Computed values

MS0 run on PtCu (space group P4/nmm) finished: cell volume per atom = 13 Å^3/atom
Stillinger-Weber (force field) run on Cd₄ZnS₃Se₂ (space group R3m) finished: frequency of the lowest Γ-point optical mode (negative values denote imaginary frequencies) = 47.79 cm-1
mBEEF run on Sc₂InAlN₄ (space group Cm) finished: conduction-band effective mass = 0.54 m_e
r2SCAN+SOC run on LuScAs₂O₈ (space group I4̄m2) finished: calculated E_gap = 4.5 eV
BLYP run on AgPN2 (space group I-42d) finished: calculated smallest direct gap = 2.545 eV
GW (G0W0 from r2SCAN) run on 27R-silicon carbide, -3% uniaxial strain parallel to [11̄00] finished: calculated smallest direct gap = 4.091 eV; vs observed: unstrained SiC (3C, F-43m): smallest direct gap 6.0 eV (298 K)
DFT-PBEsol run on Lu₂InS (space group R3̄m) finished: elastic-constant Debye temperature T_D = 251.0 K
DFT (r2SCAN) run on Au₅BiF₈ (space group C2/m) finished: average distance from the Au site to its 6 nearest neighbors = 2.591 Å
r2SCAN-L run on BaAgS₂ (space group P4/mmm) finished: cell volume per atom = 26 Å^3/atom
DFT (LDA) run on Ni₂P (dinickel phosphide) (space group Fm3̄m) finished: DOS near E_F (about ±0.2 eV) = 0.766 states/eV per atom, average Fermi velocity = 4.741 10⁵ m/s
DFT (r2SCAN) run on LaC₂ (lanthanum dicarbide) (space group I4/mmm), in the EuC₂ lattice finished: DOS near E_F (about ±0.2 eV) = 0.315 states/eV per atom, average Fermi velocity = 7.656 10⁵ m/s
r2SCAN+D3(BJ)-ATM run on ordered Cd₀.₅Mg₀.₅S (space group Pmn2₁), -2.4% uniaxial strain parallel to [001] (remark: without LO-TO splitting) finished: ω_max(Γ) = 359 cm-1
BLYP run on omega-Fe (space group P6/mmm) finished: frequency of the lowest Γ-point optical mode (negative values denote imaginary frequencies) = -231.6 cm-1
DFT (LDA) run on La4C4SO3 (space group Cm) finished: cell volume per atom = 18 Å^3/atom
vdW-DF3-opt1 run on NaCl-type scandium phosphide finished: calculated E_gap = 0.0 eV; vs observed: band gap 1.1 eV
DFT-PBEsol run on AuInTe2 (space group P1) finished: hole effective mass m_h* harmonically averaged over directions = 0.604 m_e, Voigt–Reuss–Hill shear modulus = 12.51 GPa, VRH Young's modulus = 32.59 GPa, Poisson's ratio (Voigt–Reuss–Hill average) = 0.303, polycrystalline longitudinal sound velocity = 2.363 km/s
DFT-PBEsol run on InGa₂Al₂N₅ (space group Cm) finished: calculated E_gap = 1.6 eV
PET-MAD-S 1.6 (machine-learned potential) run on Na₂Ag₂TiS₄ (space group C222) finished: formation enthalpy = -1.0 eV per atom
LAK run on TlAsTe₂ (space group R3m) (remark: doubtful: it includes the strain energy of another functional's geometry) finished: formation enthalpy = 0.0 eV per atom
MACE-MPA-0 (machine-learned potential) run on Ga₂AlN₂Sb (space group P3m1) finished: formation enthalpy = -0.4 eV per atom
PBEsol+D3(BJ) run on SrMgZn₂Al₂ (space group P3̄m1) finished: DOS near E_F (about ±0.2 eV) = 0.386 states/eV per atom
DFT (r2SCAN) run on Y2LuAlO6 (space group R-3), -2% biaxial strain in the (10-10) plane finished: cell volume per atom = 12 Å^3/atom
DFT (r2SCAN) run on CsRb2InCl6 (space group R3) finished: frequency of the lowest Γ-point optical mode (negative values denote imaginary frequencies) = 38.86 cm-1
DFT (r2SCAN) run on Cu₇Ge (space group Fm3̄m), shear strain of +2.25% between the [110] and [001] directions finished: total EPC strength λ = 0.208, 300 K electron mean free path = 19.22 nm